First-principles data

formula; functional; elastic constant C33 [GPa]; elastic constant C44 [GPa]; elastic constant C66 [GPa]
zinc-blende cadmium(II) selenide; r2SCAN+rVV10; 64.6; 21.6; 21.6